Calculated properties

Formula	Case	Theory	Remark	Result
amorphous SiO2 bearing 4.1 fluorine atoms per square nanometer	reaction RuO4 → RuO4* (with its Ru=O added across a bond of the surface's Si, which opens), surface cell area 1.45 nm², p = 10 Pa	transition-state theory on ωB97M-V//r2SCAN+rVV10	r2SCAN+rVV10 missed its lab check on sticking probabilities; a higher saddle may lie on the way; an unconfirmed saddle; its electronic state is in doubt; one patch of a glass that a learned potential made; the slab has a lower form; with estimated vibrations	Arrhenius activation energy referenced to the adsorbed state at 250 °C 1.18 eV; log10 of the forward rate constant from the adsorbed state (s⁻¹) at 250 °C -0.2; log₁₀ of the forward reaction rate per surface site (s⁻¹) at 250 °C, back reaction ignored -7.3
amorphous TiO2 film surface with an areal OH density of 4.1/nm²	reaction [C6H5N]H* + Ru(EtCp)2 → [C6H5N]Ru(EtCp)* + EtCpH (Ru(EtCp)2 = bis(ethylcyclopentadienyl)ruthenium) at a full inhibitor layer of aniline (bound by aniline + OH* → C6H6N* + H2O; 2.7 per nm²), surface cell area 1.46 nm², p = 10 Pa	transition-state theory on HSE06-D3(BJ)//r2SCAN+rVV10	not checked against measurements; an unconfirmed saddle; one patch of a glass that a learned potential made; with estimated vibrations	Arrhenius activation energy referenced to the adsorbed state at 250 °C 2.74 eV; log10 of the forward rate constant from the adsorbed state (s⁻¹) at 250 °C -13.7; lg(k_rev/s⁻¹), T = 250 °C 4.5; log10 of the reactive sticking probability at 250 °C -21.2
clean Ru(0001) surface	reaction HfCp(NMe2)3 → C11H22HfN3* + H* (by C-H scission; HfCp(NMe2)3 = (cyclopentadienyl)tris(dimethylamido)hafnium) at a full inhibitor layer of 1,3-dimethylimidazol-2-ylidene (bound by IMe → C5H7N2* + ½ H2; 3.8 per nm²), less one molecule per cell,, surface cell area 1.57 nm², p = 10 Pa	transition-state theory on rev-vdW-DF2//r2SCAN+rVV10	not checked against measurements; with estimated vibrations	Arrhenius activation energy referenced to the adsorbed state at 250 °C 1.35 eV; log10 of the forward rate constant from the adsorbed state (s⁻¹) at 250 °C -4.7; log10 of the reactive sticking probability at 250 °C -15.7
hydroxylated m-ZrO2(-111) slab carrying 4.5 bridging OH per nm²	reaction O-H* + HfCl4 → O-HfCl3* + HCl at a full inhibitor layer of butanethiol (bound by BuSH + OH* → C4H9S* + H2O; 3.0 per nm²), less one molecule per cell,, surface cell area 1.33 nm², p = 10 Pa	transition-state theory on optB88-vdW//r2SCAN+rVV10	not checked against measurements; from a constrained structure, not a true saddle; the products lie above the transition state; with estimated vibrations	Arrhenius activation energy referenced to the adsorbed state at 250 °C 0.78 eV; log10 of the forward rate constant from the adsorbed state (s⁻¹) at 250 °C 5.6; log10 of the reactive sticking probability at 250 °C 0.0
bare W(110)	reaction EtI → C2H4* + I* + H* (in which further bonds part too; EtI = iodoethane), 1.13 nm² cell, gas at 10 Pa	transition-state theory on rev-vdW-DF2//r2SCAN+rVV10	this method missed its lab check on sticking probabilities; a structure isn't fully relaxed	Arrhenius activation energy referenced to the adsorbed state at 250 °C 0.09 eV; log10 of the forward rate constant from the adsorbed state (s⁻¹) at 250 °C 11.7; log10 of the reactive sticking probability at 250 °C 0.0
amorphous HfO2 with 6.7 OH per nm²	reaction O-H* + Ru(EtCp)2 → O-Ru(EtCp)* + EtCpH (Ru(EtCp)2 = bis(ethylcyclopentadienyl)ruthenium) at a full inhibitor layer of (dimethylamino)trimethylsilane (bound by SiMe3(NMe2) + H* → SiC3H9* + C2H7N; 2.5 per nm²), less one molecule per cell,, 1.19 nm² cell, gas at 10 Pa	transition-state theory on optB88-vdW//r2SCAN+rVV10	not checked against measurements; from a constrained structure, not a true saddle; one patch of a glass that a learned potential made; with estimated vibrations	Arrhenius activation energy referenced to the adsorbed state at 250 °C 2.29 eV; log10 of the forward rate constant from the adsorbed state (s⁻¹) at 250 °C -9.6; lg(k_rev/s⁻¹), T = 250 °C 8.8; log10 of the reactive sticking probability at 250 °C -16.3
Cu native-oxide surrogate, Cu2O(100) with 5.6 bridging OH per square nanometer	reaction O-H* + Si(nPr)(OMe)3 → O-Si(nPr)(OMe)2* + MeOH (Si(nPr)(OMe)3 = trimethoxy(propyl)silane), surface cell area 1.43 nm², p = 10 Pa	transition-state theory on optB88-vdW//r2SCAN+rVV10	r2SCAN+rVV10 missed its lab check on sticking probabilities	Arrhenius activation energy referenced to the adsorbed state at 250 °C 1.04 eV; log10 of the forward rate constant from the adsorbed state (s⁻¹) at 250 °C 0.6; lg(k_rev/s⁻¹), T = 250 °C -1.1; log10 of the reactive sticking probability at 250 °C -8.4
amorphous Al2O3 film surface with an areal OH density of 7.2/nm²	reaction [C4H12NSi]* + Mo(cht)(CO)3 → [C4H12NSi]Mo(cht)(CO)2* + CO (Mo(cht)(CO)3 = tricarbonyl(cycloheptatriene)molybdenum) at a full inhibitor layer of bis(dimethylamino)dimethylsilane (bound by SiMe2(NMe2)2 + H* → SiC4H12N* + C2H7N; 1.8 per nm²), surface cell area 1.11 nm², p = 10 Pa	transition-state theory on ωB97M-V//r2SCAN+rVV10	not checked against measurements; a spectator ligand has slipped on or left its metal; an unconfirmed saddle; one patch of a glass that a learned potential made; the slab has a lower form; with estimated vibrations	Arrhenius activation energy referenced to the adsorbed state at 250 °C 1.56 eV; log10 of the forward rate constant from the adsorbed state (s⁻¹) at 250 °C -3.2; lg(k_rev/s⁻¹), T = 250 °C 8.8; log10 of the reactive sticking probability at 250 °C -15.1
clean Mo(110) surface	reaction MoOCl4 → MoOCl3* + Cl* at a full inhibitor layer of acetylacetone (enol) (bound by Hacac → C5H7O2* + ½ H2; 3.3 per nm²), surface cell area 1.54 nm², p = 10 Pa	transition-state theory on optB88-vdW//r2SCAN+rVV10	not checked against measurements; an unconfirmed saddle; each molecule is taken to wait as the bound ion; the adsorbed precursor is ionized, so this holds only at about one per cell; with estimated vibrations	Arrhenius activation energy referenced to the adsorbed state at 400 °C 1.09 eV; log10 of the forward rate constant from the adsorbed state (s⁻¹) at 400 °C 4.0; log₁₀ of the forward reaction rate per surface site (s⁻¹) at 400 °C, back reaction ignored 3.7
4H-SiC(0001) slab with every top-layer silicon atom terminated by one OH group	reaction OH* + aniline → NHPh* + H2O, surface cell area 0.98 nm², p = 10 Pa	transition-state theory on optB88-vdW//r2SCAN+rVV10	r2SCAN+rVV10 missed its lab check on sticking probabilities; a higher saddle may lie on the way; an unconfirmed saddle; on the hexagonally stacked one of this polytype's two terraces; with estimated vibrations	Arrhenius activation energy referenced to the adsorbed state at 250 °C 3.43 eV; log10 of the forward rate constant from the adsorbed state (s⁻¹) at 250 °C -20.3; lg(k_rev/s⁻¹), T = 250 °C -6.5; log10 of the reactive sticking probability at 250 °C -31.2
amorphous Ta2O5 with 4.7 OH per nm²	reaction [C4H9O3P]H* + Ru(EtCp)2 → [C4H9O3P]Ru(EtCp)* + EtCpH (Ru(EtCp)2 = bis(ethylcyclopentadienyl)ruthenium) at a full inhibitor layer of butylphosphonic acid (bound by BuPO3H2 + OH* → PC4H10O3* + H2O; 4.7 per nm²), 1.27 nm² cell, gas at 10 Pa	transition-state theory on r2SCAN+rVV10	not checked against measurements; from a constrained structure, not a true saddle; one patch of a glass that a learned potential made; the slab has a lower form; with estimated vibrations	Arrhenius activation energy referenced to the adsorbed state at 250 °C 6.01 eV; lg(A/s⁻¹) for the forward reaction of the adsorbed reactant, T = 250 °C 12.0; log10 of the forward rate constant from the adsorbed state (s⁻¹) at 250 °C -45.8; log10 of the reactive sticking probability at 250 °C -58.1
amorphous WO3 with 4.1 × 10¹⁴ OH/cm² (model of W native oxide)	reaction O-H* + Ru(tmm)(CO)3 → O-Ru(CO)3(tmm·H)* (Ru(tmm)(CO)3 = tricarbonyl(trimethylenemethane)ruthenium) at a full inhibitor layer of trimethoxy(propyl)silane (bound by Si(nPr)(OMe)3 + H* → SiC5H13O2* + CH4O; 2.0 per nm²), surface cell area 1.46 nm², p = 10 Pa	transition-state theory on r2SCAN+rVV10	not checked against measurements; a structure isn't fully relaxed; an upper limit; from a constrained structure, not a true saddle; one patch of a glass that a learned potential made; other bonds change too; the true top may be higher; with estimated vibrations	Arrhenius activation energy referenced to the adsorbed state at 250 °C 1.32 eV; lg(A/s⁻¹) for the forward reaction of the adsorbed reactant, T = 250 °C 13.0; log10 of the forward rate constant from the adsorbed state (s⁻¹) at 250 °C 0.3; log10 of the reactive sticking probability at 250 °C -13.0